- GaN(10$\bar{1}$0) surface without adsorbates, recoil ejection of Ga from the surface, kick 25° from the outward normal at a random open azimuth to the Ga atom, which has 3 Ga-N bonds to the surface and lies 0.26 Å below the highest atom, 0.99 nm² cell at 0 K, one trajectory after a recoil of 10.73 eV: r²SCAN molecular dynamics upward displacement of the Ga atom at 11.44 fs 0.55 Å, upward displacement of the Ga atom at 22.7 fs 1.05 Å, upward displacement of the Ga atom at 35.57 fs 1.54 Å, upward displacement of the Ga atom at 49.97 fs 2.03 Å, upward displacement of the Ga atom at 66.08 fs 2.52 Å, upward displacement of the Ga atom at 85.73 fs 3.05 Å